{"formula": "(110) surface of rock salt (Fm-3m) ZnO", "case": "Δμ_H2O = -1.5 eV (vs. the gas-phase H2O molecule, 0 K), most stable termination identified", "xc": "r²SCAN+rVV10", "remark": "this method missed its lab check", "surface energy [J/m²]": 1.54}